Calculated properties

SrCa2Au (010) (Pnma), film thickness 14.9 Å | TM | density of states within about 0.2 eV of the Fermi level 0.929 states/eV per atom
InGeS3 (P-31m), 2D sheet, 2-layer stack | r2SCAN+D3(BJ)-ATM | ionization energy 6.49 eV
SrMgAg2Zn2 (11-20) (P-3m1), film thickness 9.0 Å | HSE (remark: doubtful: it includes the strain energy of another functional's geometry) | surface energy 0.80 J/m2
Ta4Co7Ag (R-3m), neutral Co vacancy defect (VCo) (next to 6 Co), 36-site supercell | PBEsol+DMFT | largest lasting moment of a d shell in the paramagnet 0.613 μB | largest instantaneous moment of a d shell 1.569 μB
CsRbH2 (P4/mmm), neutral Cs self-interstitial (Cs_i), 32-site supercell, all Δμ = 0 relative to the elemental phases | LDA (remark: doubtful: it includes the strain energy of another functional's geometry) | formation energy 3.20 eV
RuPSe (P2_1/c) | rev-vdW-DF2 | theoretical smallest direct gap 0.875 eV
CmO2 (Fm-3m) | LDA+U (remark: doubtful) | density of states within about 0.4 eV of the Fermi level 0.562 states/eV per atom | spin polarisation near the Fermi level 99.85 %
Ba3MnGe2O8 (P-3m1), neutral Mn-on-Ge antisite defect (MnGe), 28-site supercell | r²SCAN | mean outward shift of the defect site's first shell of neighbours 0.072 Å | largest shift of a host atom 0.127 Å
SrLa4Ag5 (P4/mmm), (110) surface, 10.7 Å film | AM05 (remark: doubtful: it includes the strain energy of another functional's geometry) | surface energy 0.86 J/m2
Pt2NiCu5 (Pmmm), neutral Cu vacancy (site 3 of 4), 32-atom cell | HSE | density of states within about 0.4 eV of the Fermi level 0.371 states/eV per atom
KZn2BO3Br2 (R32), S substituting for O, 1 in 12 | MACE-MPA-0 (machine-learned potential) | substitution energy 3.13 eV
Fe3As (10-10) (P6_3/mmc), film thickness 8.7 Å | HSE03 | density of states within about 0.2 eV of the Fermi level 0.311 states/eV per atom | spin polarisation near the Fermi level -24.73 % | largest spin moment on one atom 3.073 μB